Calculated properties

According to r2SCAN meta-GGA, MoNi2P2 (space group P-3m1) has a ρ of 7.042 g/cm3, an average nearest-neighbor distance ⟨d_NN⟩ of 2.234 Å, a lattice constant a of 3.633 Å, a c-axis lattice parameter of 5.679 Å and an average distance from the Mo site to its 12 nearest neighbors of 2.716 Å.
At the GGA-PBEsol level, BiSb (space group R3m) shows a ρ of 8.483 g/cm3, an average nearest-neighbor distance ⟨d_NN⟩ of 3.002 Å, a mean Bi–neighbor distance (6 nearest neighbors) of 3.200 Å and a mean Sb–neighbor distance (6 nearest neighbors) of 3.200 Å. In experiments on BiSb (R-3m), the density is 8.392 g/cm³ (284.15 K, specific gravity of Bi-Sb alloy).
At the r2SCAN meta-GGA level, CdAgZn (space group P-6m2) shows a ρ of 9.078 g/cm3, an average nearest-neighbor distance ⟨d_NN⟩ of 2.722 Å, a lattice constant a of 4.573 Å, a c-axis lattice parameter of 2.885 Å and an average distance from the Cd site to its 14 nearest neighbors of 2.991 Å.
At the r2SCAN meta-GGA level, CrCu3Te3Se (space group R3m) shows a ρ of 5.838 g/cm3, an average nearest-neighbor distance ⟨d_NN⟩ of 2.449 Å, a lattice constant a of 8.218 Å, a c-axis lattice parameter of 10.28 Å, a mean Se–neighbor distance (4 nearest neighbors) of 2.391 Å and a mean Te–neighbor distance (4 nearest neighbors) of 2.566 Å.